Simulation summary

Task: estimate the DFT-PBE result for inverse perovskite Sc3InN (+0.5% (001) biaxial strain).
Answer: average DOS within approximately ±0.2 eV of the Fermi level 0.500 states/eV per atom, strain energy per atom 0.653 meV per atom and half-trace of the in-plane stress tensor (compression negative) 1.152 GPa

Task: estimate the DFT-PBE result for YSc2InN4 [I4/mmm].
Answer: average electron effective mass 0.33 m_0

Q: What does PBE+D3(BJ) give for ScHS2 [#36] ((010) in-plane biaxial strain of +1.5%, no out-of-plane cell relaxation)?
A: The strain energy per atom is 3.237 meV per atom and the half-trace of the in-plane stress tensor (compression negative) is 1.906 GPa.

Task: estimate the DFT (LDA) result for ordered Sn0.5Ge0.5O [#36].
Answer: orientationally averaged effective hole mass (harmonic average) 1.003 m_0

Q: What does DFT-PBE give for ZrTiGe2 [Amm2] (+1.5% uniaxial strain along [100])?
A: The a is 7.664 angstrom, the cell length b is 3.838 angstrom, the lattice parameter c is 4.856 angstrom, the volumetric mass density is 6.611 g cm⁻³, the average nearest-neighbour interatomic distance is 2.679 angstrom and the shortest Ge nearest-neighbour distance is 2.643 angstrom.

Q: What does DFT (LDA) give for ordered GeS0.5Se0.5 [#6] ((001) in-plane biaxial strain of +3%, no out-of-plane cell relaxation)?
A: The strain energy per atom is 12.88 meV per atom and the half-trace of the in-plane stress tensor (compression negative) is 3.093 GPa.

Task: estimate the rSCAN result for Tl3AsS3 [R3m] (-1% biaxial strain in the (11-20) plane).
Answer: average electron effective mass 0.33 m_0

Q: What does PET-OMat-S+D3(BJ) (machine-learned potential) give for YAgSTe [#25] (+2% (001) biaxial strain)?
A: The strain energy per atom is 4.923 meV per atom and the half-trace of the in-plane stress tensor (compression negative) is 1.653 GPa.

Task: estimate the PET-OMat-S (machine-learned potential) result for L10 CoNi.
Answer: ΔEf 0.00 eV per atom

Q: What does WC give for Co7PtPd6 [P4/mmm] (at 8 GPa)?
A: The theoretical Eg is 0.00 eV.

Task: estimate the MACE-MPA-0 (machine-learned potential) result for SrCaNb2O6 [#123].
Answer: elastic stiffness coefficient c44 41.44 GPa, Poisson's ratio (Hill) 0.333, vL (polycrystal) 7.316 km/s, transverse wave speed cT in a polycrystalline solid 3.660 km/s and Debye temperature from elastic wave velocities 515.1 K

Task: estimate the DFT-PBEsol result for lonsdaleite Si (uniaxial [1-100] strain of +1%, laterally clamped).
Answer: average nearest-neighbour interatomic distance 2.355 angstrom, shortest Si nearest-neighbour distance 2.355 angstrom and longest Si bond length in the first coordination shell 2.370 angstrom

Q: What does DFT (LDA) give for a nanosheet of ordered GeSe0.5Te0.5?
A: The ionization potential (IP) is 4.55 eV.

Q: What does DFT (r2SCAN) give for NaBi [#123]?
A: The lowest zone-center optical phonon frequency (negative if imaginary) is 102.4 1/cm.

Task: estimate the WC result for ordered Hf0.5Ti0.5O2 [#31].
Answer: theoretical Eg 2.11 eV
In experiments on Hf0.5Ti0.5O2 (orthorhombic, Pbcn), the optical gap is 3.42 eV (film, annealed, indirect allowed transition, XPS Hf:Ti 0.38:0.62, optical absorption).

Q: What does DFT-PBE give for GaAlB2Sb4 [Pmm2]?
A: The V/N is 24.6 Å³ per atom.

Q: What does DFT (r2SCAN) give for Ga3AlPAs3 [#8] (+1.6% (010) biaxial strain)?
A: The a is 13.38 angstrom, the cell length b is 3.942 angstrom, the lattice parameter c is 6.984 angstrom, the volumetric mass density is 4.505 g cm⁻³, the average nearest-neighbour interatomic distance is 2.428 angstrom and the shortest As nearest-neighbour distance is 2.447 angstrom.

Q: What does DFT (r2SCAN) give for a nanosheet of TiF3 (biaxial in-plane strain ε = -2%)?
A: The highest spin moment of any atom is 0.904 Bohr magnetons, the strain energy per atom is 6.229 meV per atom and the mean normal membrane stress (tension positive) is -1.185 N/m.

Task: estimate the DFT-PBEsol result for MnNiF4 [#65] (remark: doubtful).
Answer: orientationally averaged effective hole mass (harmonic average) 2.842 m_0

Task: estimate the PET-OMat-S (machine-learned potential) result for ScNb3 [#10] (uniaxial [100] strain of -2%).
Answer: V/N 19.1 Å³ per atom

Q: What does rigid-ion Morse (force field) give for cubic BaTiO3 [Pm-3m] (+0.8% biaxial strain in the (001) plane)?
A: The strain energy per atom is 1.036 meV per atom and the half-trace of the in-plane stress tensor (compression negative) is 1.601 GPa.

Task: estimate the SCAN result for a nanosheet of ordered MoS1.5Se0.5 (remark: doubtful).
Answer: E_vac − E_CBM 4.15 eV

Task: estimate the MACE-MPA-0 (machine-learned potential) result for SrPbZr2O6 [#121] (-1.5% (001) biaxial strain).
Answer: strain energy per atom 5.386 meV per atom and half-trace of the in-plane stress tensor (compression negative) -4.010 GPa

Task: estimate the HSE06@PBE result for BaCdW2O8 [#82].
Answer: theoretical Eg 4.46 eV

Q: What does SevenNet-l3i5 (machine-learned potential) give for AlTiO3 [#221] (at 4 GPa)?
A: The V/N is 11.3 Å³ per atom.

Q: What does DFT-PBEsol give for orthorhombic CaCl2 [Pnnm]?
A: The total (electronic + ionic) dielectric constant is 7.1.
In the lab, CaCl2 (Pnnm) shows a static permittivity of 10.5 (deformed rutile).

Task: estimate the DFT-PBE result for CuIn5O8 [F-43m] (+1.5% uniaxial strain along [001], other dimensions held).
Answer: theoretical Eg 0.00 eV

Q: What does DFT (LDA) give for ferroelectric orthorhombic HfO2?
A: The theoretical Eg is 4.29 eV.
As measured, HfO2 (phase not stated) has a band gap of 5.68 eV (approximate value).

Q: What does DFT-PBE give for Mg2Zn [#155]?
A: The ΔEf is 0.00 eV per atom.

Task: estimate the r²SCAN+rVV10 result for TaW2Mo [C2/m] (C2/m order with 67% unlike pairs) (remark: doubtful: it includes the strain energy of another functional's geometry).
Answer: ΔEf -0.09 eV per atom

Q: What does DFT-PBEsol give for MgNi2O4 [#227] (remark: doubtful: the average over energy may be far from the value at the Fermi level itself, and can even change the other way)?
A: The average DOS within approximately ±0.4 eV of the Fermi level is 0.530 states/eV per atom and the degree of spin polarisation around EF is 87.38 %.

Task: estimate the DFT-PBE result for CsO [#71].
Answer: average electron effective mass 0.59 m_0